First-principles data

- Ti2MnCo [Fm-3m], W substituting for Ti, 1 in 16: PBE (remark: doubtful: it includes the strain energy of another functional's geometry) substitution energy E_sub 0.92 eV
- CdBeSeTe [P3m1], point defect Bi_Se, site fraction 1/9: SevenNet-l3i5 (machine-learned potential) substitution energy E_sub 2.39 eV
- Sn2GeSeTe2 [P3m1], point defect P_Te (next to 3 Ge and 3 Sn), site fraction 1/8: LDA (remark: doubtful: it includes the strain energy of another functional's geometry) substitution energy E_sub 0.73 eV
- hexagonal close-packed Cd, point defect Ag_Cd, site fraction 1/36: PBE substitution energy E_sub -0.10 eV
- fergusonite LuTaO4 [C2/c], point defect Nb_Ta, site fraction 1/4: vdW-DF-cx (remark: doubtful: it includes the strain energy of another functional's geometry) substitution energy E_sub 0.64 eV
- GeSi3 [Amm2], point defect Sb_Ge, 1-in-8 doping, with +0.75% equibiaxial strain parallel to (11-20): LDA (remark: doubtful: it includes the strain energy of another functional's geometry) substitution energy E_sub 0.87 eV
- Si5C4Ge [Cm], point defect P_Si (site 3 of 5), site fraction 1/15: PET-OMat-S (machine-learned potential) substitution energy E_sub 1.49 eV
- ZrSnS4 [P-3m1], substitutional vanadium impurity at the Zr site, site fraction 1/4: LDA substitution energy E_sub 2.83 eV